DFT results

Q: What does PBEsol give for the point defect Ca(Au)[0] in tetragonal AuCaF4 (space group I4/mcm, No. 140) (calculated in a cell of 24 atoms) (remark: doubtful: the average over energy may be far from the value at the Fermi level itself, and can even change the other way)?
A: The average DOS within approximately ±0.4 eV of the Fermi level is 0.329 states/eV per atom.

Task: estimate the SevenNet-l3i5+D3(BJ) (machine-learned potential) result for rhombohedral ordered Hf0.25Zr0.75S2 (space group R-3m, No. 166).
Answer: volume per atom 22.3 Å³ per atom

Task: estimate the PBEsol result for a (010) slab of orthorhombic ordered Cd0.5Zn0.5S (space group Pmc2_1, No. 26) (6.9 Å thick).
Answer: electron affinity 3.91 eV

Q: What does r²SCAN give for the point defect Sn(Sb) (site 1 of 3) in rhombohedral ordered In0.6Al0.4As0.4Sb0.6 (space group R3m, No. 160) (x_Sn = 11.1%) (remark: doubtful: the moment doesn't fit the electron count, so bands are partly filled on this k-mesh)?
A: The cell spin magnetic moment is 0.516 Bohr magnetons and the maximum site-projected spin moment is 0.063 Bohr magnetons.

Task: estimate the GW (G0W0@r2SCAN) result for Li5AgO4 (space group C2/m).
Answer: photon energy at which the absorption coefficient reaches 10 μm⁻¹ 4.300 eV, optical reflectance for 589 nm light 10.73 %, real part of the complex refractive index at 589 nm 1.974, extinction coefficient k at 589 nm 0.000, real part of the complex refractive index at 193 nm 1.619 and extinction coefficient k at 193 nm 1.229

Task: estimate the r²SCAN result for a (110) slab of cubic InNiLi2 (space group F-43m, No. 216) (6.5 Å thick).
Answer: average DOS within approximately ±0.2 eV of the Fermi level 0.540 states/eV per atom

Q: What does MACE-MPA-0 (machine-learned potential) give for orthorhombic ordered Mg0.5Cd0.5S0.5Se0.5 (space group Pmc2_1, No. 26)?
A: The formation energy from the elements is -0.99 eV atom⁻¹.

Q: What does PBEsol give for cubic GaAgScLa (space group F-43m, No. 216)?
A: The average DOS within approximately ±0.4 eV of the Fermi level is 0.956 states/eV per atom.

Q: What does HSE06 give for the point defect Li(Zn) in rhombohedral ordered Hg0.75Zn0.25S0.25Te0.75 (space group R3m, No. 160) (1/4 substitution)?
A: The calculated widest DOS gap near the Fermi level EF is 0.632 eV and the calculated energy of the lowest unoccupied state relative to the highest occupied state is 0.000 eV.

Q: What does HSE06 give for the (100) surface of IrPdZnSn (space group I-4m2) (8.3 Å film)?
A: The calculated band gap Eg is 0.00 eV.

Task: estimate the PBEsol result for the (100) surface of PdGa3 (space group Cmcm) (6.8 Å film).
Answer: vacuum work function 4.22 eV

Task: estimate the r²SCAN result for tetragonal RhLaBa2 (space group P4/nmm, No. 129).
Answer: calculated band gap Eg 0.00 eV

Task: estimate the EAM (force field) result for a (110) slab of tetragonal PdPt8 (space group I4/mmm, No. 139) (17.6 Å thick).
Answer: surface formation energy 2.33 J/m2

In the lab, undoped CuSeO3 (phase not stated) shows a band gap of 3.9 eV.
Q: What does mTASK give for the point defect Te(Se) in perovskite cupric selenite (x_Te = 12.5%)?
A: The calculated widest DOS gap near the Fermi level EF is 2.947 eV and the calculated energy of the lowest unoccupied state relative to the highest occupied state is 1.278 eV.

Q: What does HSE06 give for the point defect Li(i)[0] in rhombohedral CeC3O6H3 (space group R3m, No. 160) (calculated in a cell of 26 atoms)?
A: The cell spin magnetic moment is 3 Bohr magnetons and the maximum site-projected spin moment is 1.029 Bohr magnetons.

Q: What does r²SCAN give for a (110) slab of tetragonal Al4Fe5Si (space group P4/mmm, No. 123) (8.0 Å thick)?
A: The calculated band gap Eg is 0.00 eV.

Q: What does r²SCAN give for a (100) slab of tetragonal Zn2MgSe3 (space group I-4m2, No. 119) (10.1 Å thick)?
A: The surface formation energy is 0.46 J/m2.

Task: estimate the r²SCAN result for the point defect Ge(Sn) in trigonal HgSnS2 (space group P-3m1, No. 164) (1/9 substitution).
Answer: substitution energy E_sub 0.84 eV

Task: estimate the PET-OMAD-S (machine-learned potential) result for the point defect Sc(Zr) (14-fold site) in orthorhombic Zr3GeN (space group Cmcm, No. 63) (1/18 substitution).
Answer: substitution energy E_sub 0.10 eV

Q: What does r²SCAN give for the (11-20) surface of B2PSb (space group R3m) (5.2 Å film)?
A: The surface formation energy is 1.26 J/m2.

Task: estimate the r²SCAN result for a (10-10) slab of hexagonal Zr6GeSb2 (space group P-62m, No. 189) (6.5 Å thick).
Answer: vacuum work function 3.73 eV

Task: estimate the MACE-MPA-0+D3(BJ) (machine-learned potential) result for Cu substituting for Zn in SrZn2P2 (space group I4/mmm) (1 in 10).
Answer: substitution energy E_sub -0.02 eV

Task: estimate the PBEsol result for orthorhombic ordered SrAgAs0.5Sb0.5 (space group Amm2, No. 38).
Answer: average DOS within approximately ±0.4 eV of the Fermi level 0.130 states/eV per atom

Task: estimate the HSE06 result for the point defect N(i)[0] in monoclinic Zn5Au6Mg (space group C2/m, No. 12) (24-atom cell, chemical potentials of the pure elements) (remark: doubtful: it includes the strain energy of another functional's geometry).
Answer: E_form 2.79 eV

Q: What does HSE06 give for tetragonal InAu4Ca5 (space group P4/mmm, No. 123) (remark: doubtful: it includes the strain energy of another functional's geometry)?
A: The formation energy from the elements is -0.65 eV atom⁻¹.

Q: What does PBEsol give for the point defect Au(Ni) in hexagonal barium nickel trioxide (BaNiO3) (space group P6_3mc, No. 186) (1/6 substitution)?
A: The cell spin magnetic moment is 1 Bohr magnetons and the maximum site-projected spin moment is 0.334 Bohr magnetons.

Task: estimate the r²SCAN result for the (101) surface of VCu2 (space group I4/mmm) (9.8 Å film).
Answer: surface formation energy 2.26 J/m2

Task: estimate the MACE-MPA-0 (machine-learned potential) result for hexagonal ordered Sn0.5Si0.25Ge0.25 (space group P6_3mc, No. 186).
Answer: bulk modulus B 52 GPa

Task: estimate the rVV10 result for trigonal Pt2Ta2ZrSe10 (space group P3m1, No. 156).
Answer: average DOS within approximately ±0.4 eV of the Fermi level 0.357 states/eV per atom

Q: What does HSE06 give for the (110) surface of IrPdCuGa (space group F-43m) (4.2 Å film)?
A: The average DOS within approximately ±0.2 eV of the Fermi level is 0.341 states/eV per atom.

Q: What does evGW@r2SCAN give for the point defect v(O)[0] (next to 4 In) in hexagonal ordered In1.5Al0.5O3 (space group P-6m2, No. 187) (calculated in a cell of 30 atoms)?
A: The calculated widest DOS gap near the Fermi level EF is 3.161 eV and the calculated energy of the lowest unoccupied state relative to the highest occupied state is 3.161 eV.

Task: estimate the DD-r2SCANH result for trigonal ScK2CsP2O8 (space group P-3m1, No. 164).
Answer: calculated widest DOS gap near the Fermi level EF 8.382 eV and calculated energy of the lowest unoccupied state relative to the highest occupied state 8.382 eV